At the r2SCAN level, Zr(Cd) in zincblende CdTe (q = +2) (remark: such values missed their lab check, which had only other elements) shows a Te 3d core-electron binding energy shift ΔCEBE referenced to defect-free bulk (initial-state model, mean of 4 atoms at a distance of 2.8 Å from the defect centre) of 0.76 eV and a Cd 3d core-electron binding energy shift ΔCEBE referenced to defect-free bulk (initial-state model, mean of 12 atoms at a distance of 4.7 Å from the defect centre) of 0.58 eV.